Crystal	Symmetry	Method	Result
CsCl-type TmCd	-	r²SCAN	reflectance (450 nm) 49 %; reflectance (550 nm) 50 %; reflectance (633 nm) 52 %; reflectance (650 nm) 52 %
Ag3NbBr2Cl6	C2/m	r2SCAN+rVV10	hole mass (at 9° from the normal to the bc plane) 0.52 m_e; hole mass (along b) 1.4 m_e; hole mass (at 9° from c) 2.8 m_e
Cs3UCl6	P2_1/c, #14	r2SCAN+U	electron density of states mass 0.39 m_e; effective density of conduction states at 300 K 6.1e+18 per cm³; distance to the next conduction band of its spin 0.12 eV; distance to the conduction bottom of the other spin 0.06 eV; hole density of states mass 35 m_e; effective density of valence states at 300 K 5.3e+21 per cm³
AuAl	P21/m	r²SCAN	interband ε2 (0.5 eV) 34; interband ε2 (0.75 eV) 17; interband ε2 (1 eV) 16; interband ε2 (1.25 eV) 19; interband ε2 (1.5 eV) 24; interband ε2 (2 eV) 25
C11H19N3O6	P-1, #2	HSE	calculated least direct gap 4.68 eV; calculated band gap with spin-orbit coupling 4.68 eV
Na3Gd2(BO3)3	Amm2, #38	HSE	calculated band gap 5.54 eV
CsAlSi	P4/nmm, #129	r2SCAN+rVV10	quadrupole coupling size (Al) 1.30 MHz; highest NQR line (Al) 0.391 MHz; field gradient Vzz (Si) -1.53 ×10²¹ V/m²; field gradient's asymmetry (Si) 0.03
Na2CeCdO4	P2/m, #10	r²SCAN	volume 13.8 Å³/atom
TlSrLaBr6	P-31c, #163	r2SCAN + SOC	valence spin splitting 0.00 meV; valence spin splitting coefficient α 0.00 eV Å; conduction spin splitting 0.00 meV; conduction spin splitting coefficient α 0.00 eV Å
Rb2CdFeCl6	C2/m, #12	r2SCAN+U+rVV10	field gradient Vzz (Cd) 1.57 ×10²¹ V/m²; field gradient's asymmetry (Cd) 0.90
SrZn3Sb3	R-3, #148	r2SCAN+rVV10	states at Fermi level with spin-orbit coupling 0.30 per eV per atom
K2PdCl4F2	I4/mmm	r²SCAN	energy of formation -1.67 eV/atom
TbPdSn	Pnma, #62	r²SCAN	plasma frequency 3.73 eV; rms Fermi velocity 5.12 ×10⁵ m/s; resistivity times mean free path 19.1 ×10⁻¹⁶ Ω m²; lowest plasma frequency 3.43 eV; highest plasma frequency 4.23 eV; resistivity times mean free path along best axis 14.4 ×10⁻¹⁶ Ω m²
Ba3Zn4Sn2	C2/m, #12	r²SCAN	volume 30.8 Å³/atom
Li3La2NpSe6	C2/m, #12	r2SCAN+rVV10	electron mass (along b) 0.51 m_e; electron mass (along [10−1]) 0.51 m_e; electron mass (at 4° from [101]) 0.52 m_e
BaCa2Au3	Cmmm, #65	r²SCAN	bulk modulus 47 GPa